First-principles data

## InGaSbBi [R3m], neutral Sb vacancy, 28-atom cell, from the pure elements
PET-OMAD-S (machine-learned potential) results
E_f: 1.30 eV

## Sn2GeSiO8 [Cmm2], neutral Si-on-Ge antisite, 48-atom cell, from the pure elements
SevenNet-l3i5 (machine-learned potential) results
E_f: -2.43 eV

## Ge7Si [P3m1], neutral F interstitial, 32-atom cell, Si-rich
PET-MAD-S 1.6 (machine-learned potential) results
E_f: -2.20 eV

## InAlSb2 [R3m], neutral Sb vacancy (next to 1 Al and 3 In), 28-atom cell, from the pure elements
DFT (r2SCAN) results
remark: doubtful: it includes the strain energy of another functional's geometry
E_f: 2.34 eV

## AlIn2Sb3 [P3m1], neutral aluminum monovacancy (VAl), pure-element reservoirs, 24-atom supercell
DFT-LDA results
E_f: 2.05 eV

## Mg6O5S [P2/m], neutral magnesium monovacancy (VMg) (site 2 of 4), pure-element reservoirs, 24-atom supercell
rVV10 results
remark: doubtful: it includes the strain energy of another functional's geometry
E_f: 5.54 eV

## ordered Ga0.8Al0.2As [Cm], neutral arsenic monovacancy (VAs) (site 5 of 5), pure-element reservoirs, 30-atom supercell
DFT-LDA results
E_f: 3.47 eV

## ordered WS1.5Te0.5 [P3m1], neutral tungsten monovacancy (VW) (next to 6 S), pure-element reservoirs, 24-atom supercell
rev-vdW-DF2 results
E_f: 5.91 eV

## Pt6Ge2Si [P31m], neutral silicon-on-platinum antisite defect (SiPt) (11-fold site), pure-element reservoirs, 27-atom supercell
SevenNet-l3i5 (machine-learned potential) results
E_f: 0.16 eV

## Au2ClBr [I41md], neutral Cl vacancy, under -2.4% of biaxial strain in the (001) plane, 32-atom cell, from the pure elements
PET-OMat-S (machine-learned potential) results
E_f: 2.12 eV

## ordered W0.75Mo0.25Se2 [P-6m2], neutral selenium monovacancy (VSe) (site 3 of 4), pure-element reservoirs, 36-atom supercell
vdW-DF-cx results
remark: doubtful: it includes the strain energy of another functional's geometry
E_f: 3.41 eV

## WIrO6 [P4/mmm], neutral W vacancy, 32-atom cell, from the pure elements
DFT (PBEsol) results
remark: doubtful: it includes the strain energy of another functional's geometry
E_f: 14.31 eV

## WTi [Cmmm], neutral titanium monovacancy (VTi), 32-atom host supercell, W-rich regime
DFT (PBE) results
E_f: 2.41 eV

## SnMg2SiN4 [Ama2], neutral silicon-on-tin antisite defect (SiSn), pure-element reservoirs, 32-atom supercell
revPBE+D3(BJ) results
E_f: -2.55 eV

## CsPbBr3 [I4/mcm], neutral Cs vacancy, 30-atom cell, from the pure elements
MACE-MPA-0 (machine-learned potential) results
E_f: 3.79 eV

## AlB4P5 [Cm], neutral phosphorus monovacancy (VP) (site 4 of 5), pure-element reservoirs, 30-atom supercell
PET-OMat-S (machine-learned potential) results
E_f: 5.15 eV

## AgI [I-4m2], neutral iodine monovacancy (VI), (001) biaxial strain ε = +3%, 32-atom cell, Ag-rich limit
DFT (PBE) results
remark: doubtful
E_f: 2.27 eV

## Ga2In2SSe3 [P3m1], neutral selenium-on-sulfur antisite defect (SeS), pure-element reservoirs, 32-atom supercell
PBE+D3(BJ) results
E_f: 0.16 eV

## Ta6C2N [P312], neutral carbon monovacancy (VC) (site 1 of 2), pure-element reservoirs, 27-atom supercell
DFT (r2SCAN) results
E_f: 2.74 eV

## ZnCd5S2Se4 [P3m1], neutral selenium-on-sulfur antisite defect (SeS) (site 1 of 2), pure-element reservoirs, 36-atom supercell
SevenNet-l3i5 (machine-learned potential) results
E_f: 0.04 eV

## Rh2O3(II)-type Al2O3, neutral aluminum monovacancy (VAl), 40-atom host supercell, O-rich regime
PBE+D3 results
remark: doubtful: it includes the strain energy of another functional's geometry
E_f: 3.80 eV

## Ti2HfN3 [P-3m1], neutral boron interstitial (B(i)), pure-element reservoirs, 24-atom supercell
DFT (PBE) results
E_f: 4.93 eV

## GeSiN2O [Cm], neutral oxygen monovacancy (VO) (next to 2 Ge), pure-element reservoirs, 30-atom supercell
DFT (PBE) results
E_f: 3.08 eV

## KMo2AgC2 [P-6m2], neutral C vacancy, 24-atom cell, from the pure elements
DFT (PBE) results
E_f: 0.86 eV